Simulation summary

Crystal & Case & Functional & Remark & ⁹¹Zr anisotropic hyperfine coupling constant b (A∥ = a + 2b) [MHz] \\
\hline
m-ZrO2 & defect pair of N substituting for O and Hf substituting for Zr, charge 0, spin 1/2, on the O site with 3 Zr at a mean 2.09 Å, about C1 symmetry, nucleus: Zr with 6 O at 2.07 to 2.28 Å and 1 N at 2.12 Å, 2.12 Å from the atom with the most spin & PBEsol on HSE06 geometries & this charge is never the stable one; the isotropic part lacks core polarization & -1.73 \\